{"formula": "AlMo3", "sg": "Pm-3n", "case": "vacancy-mediated migration of Cr, on the Mo sublattice, in a pair with one Mo vacancy", "xc": "PBEsol on r2SCAN geometries", "magnetic moment of Cr (in the lowest state) [μB]": 0}
{"formula": "oxygen vacancy (V_O) close to the interface between amorphous La2O3 and amorphous HfO2", "case": "site with 1 Hf and 3 La neighbors in amorphous La2O3, 0.5 Å away from interface 1", "xc": "HISS", "remark": "one site in one model; the same calculation in HSE06 missed its lab check", "transition level above valence band of amorphous La2O3 (+1/0) [eV]": 4.19}
{"formula": "a-InGaZnO4 surface at a coverage of 6.9 OH/nm²", "case": "band of the symmetric Si-C stretch of CH3 bonded to Si (one mode per cell) at the reacting site after the step O-H* + SiMe3(NMe2) → O-SiMe3* + HNMe2, slab model with a cell area of 1.2 nm²", "xc": "DFT-PBEsol", "remark": "such values missed their lab check in r2SCAN+rVV10; one small patch, and a learned potential made the glass; the product may have lower forms", "harmonic wavenumber [cm-1]": 615}
{"formula": "transition state of the gas-phase protolysis YCp3 + CH3OH → Y(CH3O)Cp2 + CpH", "case": "singlet-state reaction", "xc": "ωB97X-D3(BJ)", "magnitude of the imaginary frequency [cm-1]": 1109, "total Hirshfeld charge on the first reactant's atoms [e]": 0.09}
{"formula": "monoclinic HfO2", "sg": "P21/c", "case": "C on O's site next to Nb on Hf's site, charge -2, spin 1/2, on the O site with 4 Hf at a mean 2.20 Å, about C1 symmetry, nucleus: C with 1 Nb at 1.99 Å and 3 Hf at 2.15 to 2.20 Å, part of the defect, 1.99 Å from the atom with the most spin", "xc": "r2SCAN on HSE06 geometries", "net spin on the atom (in its Voronoi cell) [electrons]": -0.002}
{"formula": "ZrCl4 adsorbed on Ge(111), with one H on each top Ge atom", "case": "coverage 0.80 per nm², intact", "xc": "RPBE-D3//r2SCAN+rVV10", "remark": "not checked against measurements", "adsorption energy (negative if bound) [eV]": -0.45}
{"formula": "H interstitial in amorphous In-Ga-O (In:Ga = 1:1)", "case": "180-atom cell, configuration 6", "xc": "r2SCAN + transition-state theory", "remark": "a learned potential made the glass; not checked against measurements", "ratio of the proton's diffusivity to the deuteron's (at 100 °C)": 1.9}
{"formula": "an O vacancy near the interface of nitrided SiO2 on the polar faces of 4H-SiC", "case": "5.6 Å into the amorphous SiO2 from interface 1, the Si face, (0001), of 4H-SiC against nitrided SiO2, total charge 0, reaction: Si-Si + HF → Si-F + H-Si", "xc": "DFT-HSE06", "remark": "one path at one site in one model; an end point may not be fully relaxed; may include a change elsewhere in the stack; not checked against measurements", "energy of the initial state relative to the neutral site alone and HF in the gas [eV]": -0.17, "energy of the final state relative to the neutral site alone and HF in the gas [eV]": -2.73}
{"formula": "amorphous Ga-Zn mixed oxide with a molar Ga-to-Zn ratio of 1:1", "case": "O atom (bonded to 2 Ga and 1 Zn at 1.83 to 1.96 Å), undefected host, quenched structure no. 3", "xc": "LAK on r2SCAN geometries", "remark": "such values missed their lab check; a learned potential made the glass", "quadrupole coupling C_Q of ¹⁷O [MHz]": 5.02}
{"formula": "CSi", "sg": "P6_3mc", "case": "6H polytype, [2-1-10] uniaxial tension, all other stress components zero", "xc": "DFT-r2SCAN", "strain energy (at 30% tensile strain) [meV/atom]": 770.0, "strain energy (at 32.5% tensile strain) [meV/atom]": 854.4, "strain energy (at 35% tensile strain) [meV/atom]": 936.9, "strain energy (at 37.5% tensile strain) [meV/atom]": 1017.2}
{"formula": "short-circuited TiN(111)/Al0.67Sc0.33N(0001)/TiN(111) capacitor with a wurtzite film and Ti-terminated electrodes", "case": "8 cation planes thick, ordered alloy with zigzag chains of the rarer cation, rock-salt TiN strained to fit the film, abrupt single-domain model, with 1 N removed and 1 O added for each outermost cation at its top interface, polarized away from the top interface", "xc": "LDA on r2SCAN+rVV10 geometries", "remark": "not checked against measurements; the electrode is strained by up to 5.6%", "shift of the top interface's electron barrier from the stoichiometric interface's [eV]": 0.26}
{"formula": "initially bare tetragonal SrTiO3(001), SrO-ended, after adsorbing 2.5 HBr per nm²", "case": "removal of one surface atom as SrBr2(g), 1.21 nm² cell", "xc": "HSE06//r2SCAN+rVV10", "remark": "not checked against measurements; an upper bound", "removal energy (at the easiest site found, with any ligands taken from the surface) [eV]": 3.58}